DFT results

At the HSE06 level, Sc6P2Te3S (C2/m, #12) shows a computed band gap with SOC of 0.00 eV.
According to r²SCAN, MgAgSn (F-43m, #216) has a computed band gap with SOC of 0.00 eV.
At the r²SCAN level, Y2Ir3ZnGe4 (P-4m2, #115) shows a computed band gap with SOC of 0.00 eV.
At the r2SCAN+U level, Fe2PtO6 (Pnnm, #58) shows a computed band gap with SOC of 0.00 eV.
At the r²SCAN level, NbCoIrZn (F-43m, #216) shows a computed band gap with SOC of 0.00 eV.
According to r²SCAN, LaZrSn (P4/nmm, #129) has a computed band gap with SOC of 0.00 eV.
At the r2SCAN+rVV10 level, Ag2PbAuBr8 (P2/m, #10) shows a computed band gap with SOC of 0.00 eV.
At the HSE06 level, PtSc6S4 (Cmcm, #63) shows a computed band gap with SOC of 0.00 eV.
At the r²SCAN level, PtCu12Au3 (P4/mmm, #123) shows a computed band gap with SOC of 0.00 eV.
According to r²SCAN, Ti4RuIr3 (Fmmm, #69) has a computed band gap with SOC of 0.00 eV.
According to HSE06, Cs3In2I7 (I4/mmm, #139) has a computed band gap with SOC of 0.00 eV.
At the HSE06 level, Ca4ZrTi3Si4O20 (P-1, #2) shows a computed band gap with SOC of 4.85 eV.
According to r²SCAN, KRa4F10 (I4/m) has a computed band gap with SOC of 0.00 eV.
According to r²SCAN, La2Pt3Si (Pmm2) has a computed band gap with SOC of 0.00 eV.
According to r²SCAN, Ba3AuIn (Fmmm, #69) has a computed band gap with SOC of 0.00 eV.
According to r²SCAN, Ca2ZnSn (Amm2) has a computed band gap with SOC of 0.00 eV.
At the HSE06 level, SrZnSn (P63/mmc, #194) shows a computed band gap with SOC of 0.00 eV.
At the r²SCAN level, MgRuSn (Imma, #74) shows a computed band gap with SOC of 0.00 eV.
According to r2SCAN+rVV10, Na3PaHf2Te6 (P-1, #2) has a computed band gap with SOC of 0.00 eV.
According to HSE06, BaSrHg2Pb2 (P3m1, #156) has a computed band gap with SOC of 0.00 eV.
According to r2SCAN+rVV10, Cs3Rb2BaI6 (C2/m) has a computed band gap with SOC of 0.00 eV.
According to r²SCAN, Ta4Cu3 (P6/mmm, #191) has a computed band gap with SOC of 0.00 eV.
At the r²SCAN level, La2Rh3AgSb4 (P-4m2, #115) shows a computed band gap with SOC of 0.00 eV.
At the r2SCAN+rVV10 level, La4GeBiN (Cmcm, #63) shows a computed band gap with SOC of 0.00 eV.
At the r²SCAN level, BiVS2 (P-1) shows a computed band gap with SOC of 0.00 eV.
At the r²SCAN level, AgAuZn6 (R-3, #148) shows a computed band gap with SOC of 0.00 eV.
According to r²SCAN, SrAu2Ge2 (P4/nmm, #129) has a computed band gap with SOC of 0.00 eV.
At the r2SCAN+rVV10 level, MgSb3 (Pmm2, #25) shows a computed band gap with SOC of 0.00 eV.
At the HSE06 level, K2TlSeS (P21/m) shows a computed band gap with SOC of 0.00 eV.
According to r²SCAN, Ag4BiP10 (R3m, #160) has a computed band gap with SOC of 0.00 eV.
According to r²SCAN, Ag2HgRhF8 (P2/m, #10) has a computed band gap with SOC of 0.00 eV.
According to HSE06, ZrSiSb2 (Pm, #6) has a computed band gap with SOC of 0.00 eV.